DFT results

Q: What does DFT-r2SCAN give for the (10-14) surface of BTa3 (space group R-3c, No. 167)?
A: The surface energy γ is 2.73 J m⁻².

Task: estimate the DFT-r2SCAN result for the (011) surface of Be2H6Mg (space group C2/c, No. 15).
Answer: surface energy γ 0.38 J m⁻²

Task: estimate the DFT-r2SCAN result for the (211) surface of Hf3O20Th7 (space group P1, No. 1).
Answer: surface energy γ 1.13 J m⁻²

Q: What does r2SCAN+rVV10 give for the (001) surface of KNiC13NF4 (space group P1)?
A: The surface energy γ is 0.17 J m⁻².

Q: What does DFT-r2SCAN give for the (11-23) surface of La2Re3O9 (space group P63/m) (remark: perhaps lowered by a distortion)?
A: The surface energy γ is 1.33 J m⁻².

Task: estimate the DFT-r2SCAN result for the (111) surface of In2SnTe (space group I-42d, No. 122).
Answer: surface energy γ 0.46 J m⁻²

Q: What does DFT-r2SCAN give for the (0001) surface of HfLi2N8Sc4V2 (space group P3m1, No. 156)?
A: The surface energy γ is 0.44 J m⁻².

Task: estimate the DFT-r2SCAN result for the (301) surface of Fe4NiPt2Ga (space group I4/mmm).
Answer: surface energy γ 2.14 J m⁻²

Q: What does DFT-r2SCAN give for the (10-11) surface of Fe6MoTi2 (space group R-3m, No. 166)?
A: The surface energy γ is 2.59 J m⁻².

Task: estimate the DFT-r2SCAN result for the (110) surface of B4Co2Ir2La (space group P-4, No. 81).
Answer: surface energy γ 1.88 J m⁻²

Task: estimate the DFT-r2SCAN result for the (111) surface of BaSr7Ti4Tc4O24 (space group P4/mmm) (remark: may be polar).
Answer: surface energy γ 1.60 J m⁻²

Q: What does DFT-r2SCAN give for the (110) surface of ClCr (space group I4/mmm, No. 139) (remark: perhaps lowered by a distortion)?
A: The surface energy γ is 0.16 J m⁻².

Task: estimate the DFT-r2SCAN result for the (001) surface of FNb2O7SbSn (space group P21, No. 4).
Answer: surface energy γ 0.57 J m⁻²

Q: What does DFT-r2SCAN give for the (11-20) surface of Fe8Si (space group R-3, No. 148)?
A: The surface energy γ is 2.55 J m⁻².

Task: estimate the DFT-r2SCAN result for the (10-12) surface of AsBe2GeLa2 (space group P63mc, No. 186).
Answer: surface energy γ 1.21 J m⁻²

Task: estimate the DFT-r2SCAN result for the (130) surface of GaMn5N2 (space group Cmcm, No. 63).
Answer: surface energy γ 1.07 J m⁻²